DFT-r2SCAN gives VRe (Pm-3m) a volumetric mass density of 14.28 g cm⁻³, a decomposition energy (negative if stable) of -61 meV/atom, an E_coh of 6.55 eV atom⁻¹ and a DOS(EF) of 0.43 per eV per atom.
DFT-r2SCAN gives a TiPd3Pt4(116) slab (#139) a surface energy σ of 1.86 J m⁻².
a thermal average over PBEsol's bands (fitted to HSE06's, with spin-orbit coupling) gives As2Te2Se (#166) (carriers: electrons) a m*_cond (electrons, HSE06 bands) of 0.127 m_e.
r²SCAN+rVV10 predicts that La4BiSe3 (#221) has a volumetric mass density of 6.85 g cm⁻³, a decomposition energy (negative if stable) of 51 meV/atom, an E_coh of 5.43 eV atom⁻¹ and a DOS(EF) of 0.52 per eV per atom.